Computed values

* BaGeTeO$_{6}$ (space group P$\bar{6}$c2, #188): DFT (r2SCAN) avg. Bader charge (Ba) 1.71 e, avg. Bader charge (Ge) 2.53 e, avg. Bader charge (Te) 3.41 e, avg. Bader charge (O) -1.27 e
* CuGa2AsSe2 (space group I-4m2): DFT (r2SCAN) zz component of the Se electric-field-gradient tensor in its principal axis system -19.4 ×10²¹ V/m², EFG asymmetry (Se) 0.75